orthorhombic Ti₃Ru₄Al intermetallic (space group Pmmm) by MACE-MPA-0 (machine-learned potential) => ΔEf -0.79 eV/atom
SrCaSO (space group I41md) by r2SCAN => ΔEf -2.62 eV/atom
Ti2CoNi3Al10 (space group Amm2) by r2SCAN => ΔEf -0.55 eV/atom
ZrTiAs2 (space group R3m) by PET-OMat-S (machine-learned potential) => ΔEf -0.97 eV/atom
cubic Ba₂TiSnO₆ (barium titanium tin oxide) (space group Fm3̄m) by r2SCAN => ΔEf -2.98 eV/atom
hexagonal Nb₂Mn₃Ge (niobium manganese germanide) (space group P6₃/mmc) by LDA (remark: doubtful: it includes the strain energy of another functional's geometry) => ΔEf -0.29 eV/atom
tetragonal Mo₃Cr intermetallic (space group P4/mmm) by PBEsol => ΔEf 0.06 eV/atom
monoclinic CrVNbWC₃ (space group Pm) by r2SCAN => ΔEf -0.25 eV/atom
hexagonal ZrNi₆Si₄ (zirconium nickel silicide) (space group P6̄m2) by r2SCAN => ΔEf -0.67 eV/atom
tetragonal SnGe₅Si₂ (space group I4̄) by PBEsol => ΔEf 0.03 eV/atom
Ca3Mg2In2 (space group Immm) by mBEEF (remark: doubtful: it includes the strain energy of another functional's geometry) => ΔEf -0.33 eV/atom
monoclinic Zn₂HgCdTe₂Se₂ (space group Pm) by PET-MAD-S 1.6 (machine-learned potential) => ΔEf -0.55 eV/atom
trigonal Zr₂TiSe₆ (zirconium titanium selenide) (space group P3̄1m) by vdW-DF-cx (remark: doubtful: it includes the strain energy of another functional's geometry) => ΔEf -1.34 eV/atom
tetragonal Pt₅Zn₄Ga intermetallic (space group P4/mmm) by r2SCAN (remark: doubtful: it includes the strain energy of another functional's geometry) => ΔEf -0.61 eV/atom
Cd2ZnS3 (space group Cc) by PBEsol => ΔEf -0.68 eV/atom
rhombohedral Mg₃V₂O₈ (magnesium vanadium oxide) (space group R3̄m) by PBEsol => ΔEf -2.63 eV/atom
hexagonal AlHf₄C₂Se (space group P6̄m2) by r2SCAN => ΔEf -1.05 eV/atom
orthorhombic Ta₂NbW₂Mo₂ intermetallic (space group Amm2) by PET-MAD-S 1.6 (machine-learned potential) => ΔEf -0.04 eV/atom
tetragonal MgVRu₂ intermetallic (space group P4/mmm) by r2SCAN => ΔEf -0.27 eV/atom
tetragonal Hf₅ScRu₄Ga₂ intermetallic (space group I4/mmm) by r2SCAN+SOC => ΔEf -0.69 eV/atom
orthorhombic AlInSeS (space group Pnma) by r2SCAN+rVV10 => ΔEf -0.84 eV/atom
monoclinic VZrO₄F (space group C2/m) by HSE06 => ΔEf -3.10 eV/atom
Co3Ag2Cu2 (space group R3m) by r2SCAN => ΔEf 0.25 eV/atom
tetragonal LaIrSn₃ intermetallic (space group I4mm) by rVV10 (remark: doubtful: it includes the strain energy of another functional's geometry) => ΔEf -0.51 eV/atom